Computed values

Hg2 Sb2 Te5 (P-3m1), ordered, space group P-3m1, 43% unlike pairs / PET-MAD-S 1.6 (machine-learned potential) / E_rel (reference: P-3m1 ordering, 29% unlike pairs): 20.50 meV per atom
ordered Hf0.5Ti0.5O2 (C2/m), (001) plane strained biaxially by +4.5%, remaining dimensions unchanged / B3LYP+D3(BJ)-ATM / calculated electronic band gap: 5.01 eV [observed: Hf0.5Ti0.5O2 (orthorhombic, Pbcn): optical gap = 3.42 eV (film, annealed, indirect allowed transition, XPS Hf:Ti 0.38:0.62, optical absorption)]
Ge1 Si5 (P-3m1) / PBE / calculated electronic band gap: 0.38 eV
Hf3Si3N8 (Imm2) / PBE / hole effective mass (harmonic mean over directions): 0.658 m_e
alpha-germanium(II) telluride, at 1 GPa / HSE06 / calculated electronic band gap: 0.77 eV [observed: GeTe (R3m) at ambient pressure: optical gap = 0.8 eV (crystalline, approximate absorption edge, probably Burstein-shifted above the true gap)]
Hf1 O6 Pb2 Sr1 (Fm-3m) / PBEsol / E_f: -1.69 eV/atom
HfTiVN3 (P3m1), +1.6% biaxial strain in the (10-10) plane, other dimensions held / MS2 / average DOS within approximately ±0.2 eV of the Fermi level: 0.502 states/eV per atom
Al1 Bi2 N3 (P-3m1), at 3 GPa / SevenNet-l3i5 (machine-learned potential) / softest optical mode frequency at q = 0 (negative if unstable): -106.6 cm-1
Al1 Ga1 In2 O6 (Cm) / PBEsol (remark: without LO-TO splitting) / highest optical phonon frequency at Γ: 741 cm-1
Ge1 Ni3 Pd1 Si3 (Pm), ε_biax = -0.75% in the (100) plane / PBE / mean atomic volume: 13.3 Å³/atom
Ge1 N4 Si2 (Pm), ε_biax = -2% in the (100) plane / RPBE / hole effective mass (harmonic mean over directions): 1.390 m_e
LaTe3 (lanthanum tritelluride), 2D sheet / PBE (remark: doubtful) / average DOS within approximately ±0.2 eV of the Fermi level: 0.236 states/eV per atom
MgSiO3 (magnesium metasilicate) (R3c), ε_biax = +1.2% in the (0001) plane / PBE / hole effective mass (harmonic mean over directions): 1.832 m_e / energy difference ΔE with respect to the unstrained lattice: 3.824 meV per atom / direction-averaged in-plane stress σip (positive for tension): 6.197 GPa
O5 Sb1 Ta1 (I4mm), at 20 GPa / PBEsol (remark: doubtful) / calculated electronic band gap: 1.14 eV
Al1 In1 P1 Sb1 (P3m1) / r2SCAN / softest optical mode frequency at q = 0 (negative if unstable): 55.88 cm-1
Co1 Ni1 O4, 2D sheet, -1% uniaxial strain along the shortest lattice vector / PBEsol / lattice constant a: 2.760 Å / b: 4.841 Å / mean NN distance: 1.850 Å / z_max − z_min of the atomic positions: 1.871 Å / d_min(Ni–first shell): 1.855 Å / distance from Ni to its farthest first-shell neighbor: 1.863 Å
Al1 B1 Ga1 N3 (Cm) / rev-vdW-DF2 / mean atomic volume: 12.5 Å³/atom
Hf1 N1 Zr1 (Cmmm), at 16 GPa / PBEsol / lattice constant a: 7.306 Å / b: 7.419 Å / unit cell dimension c: 3.179 Å / theoretical density: 10.94 g/cm3 / mean NN distance: 2.170 Å / d_min(Zr–first shell): 2.187 Å
Mo1 S3 Se1 W1, 2D sheet, ΔL/L0 = +1.6% along the in-plane direction orthogonal to a shortest lattice vector, other dimensions clamped / PBEsol / calculated minimum direct band gap: 1.716 eV
ordered Ga0.875Al0.125N (Cm), uniaxial [010] strain of -1% / MACE-MPA-0+D3(BJ) (machine-learned potential) / energy difference ΔE with respect to the unstrained lattice: 0.964 meV per atom / uniaxial normal stress (compression negative): -2.746 GPa
ordered CdS0.5Se0.5 (P3m1) / CHGNet 0.3.0+D3(BJ) (machine-learned potential) / mean atomic volume: 26.9 Å³/atom
K1 O6 Sc1 Ti2 (Amm2) / SevenNet-0 (machine-learned potential) (remark: without LO-TO splitting) / highest optical phonon frequency at Γ: 744 cm-1
ZnY6SiN8 (Pm) / WC / E_f: -1.61 eV/atom
WC-type niobium(III) nitride, ε_biax = -1.5% in the (0001) plane / optB88-vdW / calculated electronic band gap: 0.00 eV [observed: unstrained NbN (phase not stated): band gap = 0 eV (a metal, no gap)]
Al2 In1 N3 (P-3m1) / LDA / mean atomic volume: 11.5 Å³/atom
CdSnO3 (cadmium metastannate) (C2/m), ε_biax = -2.4% in the (100) plane / LAK (remark: doubtful) / hole effective mass (harmonic mean over directions): 1.428 m_e
tetragonal germanium(IV) oxide, uniaxial [001] strain of +0.75% / rigid-ion Morse (force field) / energy difference ΔE with respect to the unstrained lattice: 0.754 meV per atom / uniaxial normal stress (compression negative): 3.404 GPa
PrFe2Ge2 (I4/mmm), +1.12% shear strain between [100] and [001] / PBEsol / shear stress: 0.818 GPa
In1 N7 Sc4 Y2 (Cm), uniaxial [100] strain of -2.25% / LDA / distance from Sc to its farthest first-shell neighbor: 2.310 Å / average transverse strain: 0.576 %
Pt1 S1 Te1 (Cm) / PET-OMat-S (machine-learned potential) / mean atomic volume: 22.4 Å³/atom
NbSTe (R3m) / PBE+D3(BJ) / average DOS within approximately ±0.2 eV of the Fermi level: 0.828 states/eV per atom / Fermi velocity averaged over the Fermi surface: 3.279 10⁵ m/s
Al1 As1 Ga1 Sb1 (Pmm2) / MACE-MPA-0 (machine-learned potential) / mean atomic volume: 26.5 Å³/atom